At the DD-PBE0 on r2SCAN+rVV10 geometries level, perovskite CaTiO3 where K substitutes for 4 Ca and Ta substitutes for 4 Ti, per 8 formula units (one quasi-random cell, stress-free, space group P1) (remark: not checked against measurements) shows a calculated band gap of 3.82 eV.
According to LAK with a full core hole on r2SCAN geometries, an O atom (neighbours Zn at 1.90 Å (which has 3 O), In at 2.11 Å (5 O), In at 2.14 Å (6 O), In at 2.46 Å (6 O); 2.28 Å from the defect) at an O vacancy (charge +2; the missing O was bonded to 2 In and 1 Zn; nearest metals In at 2.3 Å, Zn at 2.4 Å, In at 2.6 Å, Zn at 2.9 Å and In at 3.1 Å) in amorphous In-Ga-Zn oxide (In:Ga:Zn = 4:1:1) (remark: such values missed their lab check; a learned potential made the glass) has a shift of the onset of the O K-edge absorption (relative to the same atom without the defect) of 0.02 eV and a shift of the centroid of the O K-edge absorption (relative to the same atom without the defect) of -0.31 eV.
According to r2SCAN ΔSCF, a substitutional yttrium impurity at the zirconium site (Y_Zr) in zircon (ZrSiO4) (charge -1, atom: O with 1 Si at 1.61 Å, 1 Zr at 2.19 Å and 1 Y at 2.23 Å, 2.2 Å from the defect) (remark: such values missed their lab check) has a core-level O 1s binding-energy shift (relative to the perfect crystal) of -0.59 eV, an initial-state part of the O 1s shift (relative to the perfect crystal) of -0.72 eV and a final-state (screening) part of the O 1s shift (relative to the perfect crystal) of 0.13 eV.
At the transition-state theory on rev-vdW-DF2 with r2SCAN+rVV10's prefactor level, a single H adatom on clean InP(110) (remark: the same calculation in r2SCAN+rVV10 missed its lab check on barriers) shows a rate per path of hopping in the second easiest direction (25 °C) of 9e-08 s⁻¹, a rate per path of hopping in the second easiest direction (100 °C) of 0.0011 s⁻¹, a rate per path of hopping in the second easiest direction (250 °C) of 52 s⁻¹ and a rate per path of hopping in the second easiest direction (400 °C) of 22000 s⁻¹.
According to r2SCAN, Rh on Dy's site in Dy2O3 (space group Ia-3) (on the 8a site with 6 O neighbours at a mean 2.28 Å) has a Bader charge of the Rh atom (defect charge -3) of -0.01 e and a Bader charge of the Rh atom (defect charge -4) of -0.46 e.
According to HSE06, an O-vacancy defect close to the Al2O3 (amorphous)/ZnO(11-20) heterointerface (2.3 Å into the amorphous Al2O3 from interface 2, at a site bonded to 3 Al) (remark: one site in one model; a nearby site is lower; a lower state of another sort isn't counted; not converged with the cell's size; a lower structure may be missing; this method missed its lab check) has an effective correlation energy U (charge +1) of 0.81 eV.
At the r2SCAN level, an In atom (bonded to 4 O; to 5 O without the defect; 3.89 Å from the defect) at interstitial H (charge -1; as a hydroxyl; nearest metals In at 2.6 Å, In at 2.6 Å, In at 2.9 Å, In at 3.2 Å and In at 3.5 Å) in amorphous In-Ga oxide (In:Ga = 3:1) (remark: not checked against measurements; a learned potential made the glass; metals trap two of the electrons, and in HSE06 such forms are almost never as stable as charge +1; without the cell's charged background, about 0.2 eV higher per unit of positive charge; with the core hole its sign may differ) shows an initial-state In 1s binding-energy shift (relative to its element's mean in the defect-free film) of 0.81 eV and an initial-state In 1s binding-energy shift (relative to the same atom without the defect) of 0.56 eV.
At the r2SCAN+rVV10 level, 4H-SiC(000-1)–H (one H per topmost C) after F substitution at 1.0 sites per nm² (0.98 nm² cell) (remark: on the hexagonally stacked one of this polytype's two terraces) shows a mean Bader charge (added F bonded to 1 C) of -0.65 e and a mean F-C bond length (added F bonded to 1 C) of 1.461 Å.